Simulation summary

compound, space group, case, theory, result
YbSn3, Pm-3m, (221) surface, r²SCAN, γ_surf 0.59 J/m²
HgIn2Te4, R3, temperature: 300, r2SCAN+rVV10, "lattice thermal conductivity along the c axis at 300 K (BTE, r2SCAN) 0.89 W/(m·K)"